Calculated properties

Ca2MnBr6, neutral Ca vacancy in a sheet, 27-atom cell
functional: PBEsol
ionization energy: 6.3 eV

K2CuIrH6 (P-3m1), (11-20) surface, 5.6 Å film
functional: LDA
ionization energy: 3.5 eV

ScNaS2 (R-3m, #166), (11-20) surface plane, 3.7 Å thin film
functional: HISS
ionization energy: 6.9 eV

PbFI (P4/nmm), sheet, 2 layers
functional: rev-vdW-DF2
ionization energy: 6.6 eV

InGaAsSb (Cm), (010) surface, 8.6 Å film
functional: r2SCAN
ionization energy: 5.0 eV

Ba4PBiO (I4mm, #107), (100) surface plane, 10.2 Å thin film
functional: PBEsol
ionization energy: 2.1 eV

Cs2PbF2Cl2 (I4/mmm), (100) surface, 12.2 Å film
functional: HSE06
ionization energy: 5.7 eV

Cu2SiSe3 (Cmc21, #36), (100) surface plane, 5.7 Å thin film
functional: r2SCAN+D4
ionization energy: 5.1 eV

Cu2CdSiSSe3 (Cm), (010) surface, 4.0 Å film
functional: N12-SX
ionization energy: 6.0 eV

wolframite-type NbScO4, (010) surface plane, 11.3 Å thin film
functional: PBEsol
ionization energy: 7.1 eV

SnCa2Se4 (Pbam, #55), (010) surface plane, 5.8 Å thin film
functional: TASK
ionization energy: 5.3 eV

CrMgF6 (P312, #149), (11-20) surface plane, 12.0 Å thin film
functional: HSE06
remark: doubtful: this k-mesh is coarse for a metal
ionization energy: 9.5 eV

BiMgO3 (R-3, #148), (11-20) surface plane, 8.4 Å thin film
functional: HISS+SOC
ionization energy: 7.0 eV

Pb2MgSSe2 (Imm2, #44), (010) surface plane, 11.8 Å thin film
functional: WC
ionization energy: 4.3 eV

PdSeO3, neutral Pd antisite on the Se site in a sheet, 40-atom simulation cell
functional: MS-PBEl
remark: doubtful
ionization energy: 5.0 eV

Pt2SnTiSe8 (Cm, #8), 2D sheet, 2 monolayers
functional: r2SCAN+D3(BJ)
ionization energy: 5.6 eV